Calculated properties

[DFT-r2SCAN] substitutionally Mo-doped MgZnO2 (Pmc21), Mo_Zn on 3.12% of the Zn sites, 6.6×10²⁰ cm⁻³, ordered alloy, periodic array of neutral dopants, at the undoped r2SCAN lattice, second-lowest competing form, site symmetry m (remark: not checked against measurements): relative energy with respect to the preferred configuration with site symmetry 1 = 0.27 eV, average distance from Mo to its nearest neighbors = 2.119 Å, shortest bond length around Mo = 2.009 Å, maximum Mo–ligand bond length = 2.208 Å, Mo off-center displacement = 0.29 Å, magnetic moment per dopant atom = 3.87 μ_B